Computed values

| crystal | symmetry | case | functional | remark | electron affinity [eV] |
|---|---|---|---|---|---|
| Cs2ThI6(0001) | No. 164 | 13.7-Å-thick slab | HISS | - | 2.41 |
| Zn2SeTe(110) | No. 122 | 14.5-Å-thick slab | DFT (r2SCAN) | - | 3.55 |
| ZrGeSeTe3 | No. 36 | 2D slab, 1-layer | r2SCAN+D3(BJ)-ATM | - | 3.86 |
| In5N2PAs2(100) | No. 44 | 7.8-Å-thick slab | hybrid DFT (HSE06) | - | 4.17 |
| Ca4InSb(101) | No. 123 | 12.9-Å-thick slab | hybrid DFT (HSE06) | doubtful: this k-mesh is coarse for a metal | 2.26 |
| PtTeSe4 | No. 2 | 2D slab, 1-layer | DFT (LDA) | - | 4.86 |
| Pb6S5Te(110) | No. 10 | 7.3-Å-thick slab | HSEsol+SOC | - | 4.20 |
| orthorhombic silicon diarsenide | No. 55 | 2D slab, 1-layer | r2SCAN+D3(BJ) | - | 3.81 |
| thallium metaphosphate(001) | No. 14 | 18.1-Å-thick slab | DFT (r2SCAN) | - | 2.49 |
| TlHClBr(010) | No. 8 | 15.0-Å-thick slab | DFT (PBEsol) | - | 2.58 |
| NaMoO3F | P21/m | (010) surface, 7.4 Å film | DFT (LDA) | - | 5.22 |
| ZrPbO4 | I41md | (110) surface, 7.4 Å film | DFT (PBEsol) | - | 6.38 |
| AlSiTe | No. 166 | 2D slab, 1-layer | r2SCAN+SOC | - | 3.31 |
| MgGe2I6 | No. 12 | 2D slab, 1-layer | vdW-DF2 | - | 3.40 |
| Rb2PdCl3I | Amm2 | (110) surface, 6.2 Å film | sX-LDA | - | 3.90 |
| RbHgF2Br(110) | No. 11 | 11.7-Å-thick slab | hybrid DFT (HSE06) | - | 3.74 |
| HfSSe | No. 15 | 2D slab, 1-layer | HSE12s | - | 4.95 |
| Ba2CaS3(100) | No. 71 | 8.6-Å-thick slab | DFT (r2SCAN) | - | 1.49 |
| Pt2S3Se | No. 8 | 2D slab, 1-layer | r2SCAN-L | doubtful | 4.66 |
| Ba2SnBi2(100) | No. 36 | 9.4-Å-thick slab | DFT (PBEsol) | - | 2.57 |
| In2PBi(110) | No. 122 | 8.9-Å-thick slab | DFT (PBEsol) | - | 3.93 |
| MgHg2SeTe2 | Cm | (010) surface, 4.5 Å film | DFT (r2SCAN) | - | 3.62 |
| Ga2Al2P3As | P3m1 | (11-20) surface, 9.7 Å film | HISS+SOC | - | 3.67 |
| CdMn2Br6 | No. 12 | 2D slab, 1-layer | r2SCAN+rVV10 | - | 3.80 |